formula, space group, system, method, remark, result
In4NAs3, P-4m2, "C substituting for N, substituted fraction x = 1/4", HSE, doubtful: it includes the strain energy of another functional's geometry, substitutional energy 2.36 eV
SnSi3CGe3, Amm2, "In substituting for Si (4-fold site), substituted fraction x = 1/12", GGA-PBEsol, -, lattice constant a 3.682 Å; lattice parameter b 8.202 Å; c lattice constant 10.03 Å; average distance from the dopant site to its 2 nearest neighbors 2.460 Å; volume change per atom 2.925 %